Calculated properties

crystal & space group & case & theory & remark & result \\
\hline
tetragonal TiAg$_2$ & #129 & - & PET-OMat-S (machine-learned potential) & - & bulk modulus 93 GPa \\
TiZrIn & I4mm & on the lattice of ScZrIn & HSE06 & - & density of states within about 0.2 eV of the Fermi level 0.591 states/eV per atom; mean Fermi velocity 4.232 10⁵ m/s \\
trigonal HfSn$_4$S$_3$Se$_7$ & #156 & - & PET-OMat-S+D3(BJ) (machine-learned potential) & - & bulk modulus 34 GPa \\
vacancy-ordered double perovskite Rb$_2$SeBr$_6$ & - & - & PBEsol & without LO-TO splitting & highest zone-center phonon 224 cm⁻¹ \\
hexagonal VFeSb & #194 & [1$\bar{1}$00] axis strained uniaxially by -1.5% & WC & doubtful & largest spin moment on one atom 0.000 μB; spin polarisation near the Fermi level 13.64 % \\
triclinic CdAlInSeTe$_3$ & #1 & - & MS0 & - & volume 32.8 Å³ per atom \\
hexagonal Ti$_2$RuMoN$_4$ & #187 & - & HSE06 & - & calculated band gap 0.00 eV \\
monoclinic ScInAl$_2$N$_4$ & #10 & (001)-plane biaxial strain: -1% & HSE06 & - & calculated band gap 3.07 eV \\
tetragonal Cu$_2$ZnI$_4$ & #111 & - & PET-OMat-S (machine-learned potential) & - & bulk modulus 23 GPa \\
Be5Ti & P6/mmm & - & r2SCAN & - & bulk modulus 130 GPa \\
rhombohedral In$_2$BiTe & #166 & - & LDA & - & formation energy -0.15 eV per atom \\
monoclinic Cu$_2$Lu$_2$STe$_3$ & #5 & - & r2SCAN & - & density 7.426 g/cm³; mean distance to the nearest neighbour 2.498 Å; lattice constant a 13.99 Å; lattice constant b 4.524 Å; lattice constant c 6.581 Å; β of the conventional cell 106.7 ° \\